| Compound | System | Functional | Remark | Defect passivation energy, N2 molecule reference, mid-gap Fermi level of amorphous InGaZn4O7 (negative = energy released) [eV] | DFT reaction energy of NH3 passivation with 3/2 H2 by-product, EF at mid-gap in amorphous InGaZn4O7 (negative values exothermic) [eV] |
|---|---|---|---|---|---|
| oxygen vacancy with incorporated nitrogen near the interface between amorphous Al2O3 and the amorphous InGaZn4O7 beneath it | depth in a-InGaZn4O7 = 2.2 Å, relative to interface 1 | HSE06 | one site in one model; a lower structure may be missing; the defect moves or rebonds away from this site; includes a wider rearrangement of the stack; not checked against measurements | 1.37 | 2.48 |